Simulation summary

- As$_2$P$_5$I$_3$ (Cm, no. 8): PBE+D3(BJ) minimum first-shell distance around P 2.186 Å, maximum distance from P to its first-shell neighbors 2.486 Å
- V$_2$Se$_5$ (I4/mmm, no. 139), pressurized to 3 GPa: LAK calculated electronic band gap 0.00 eV
- Li$_3$Co$_4$O$_4$F$_3$ (I4/mmm, no. 139), (001) plane strained biaxially by +2%: PET-OMat-S (machine-learned potential) strain energy 4.904 meV/atom, mean in-plane stress σ$_∥$ (positive = tensile) 3.956 GPa
- ZrNCl, atomically thin sheet: WC IP 6.30 eV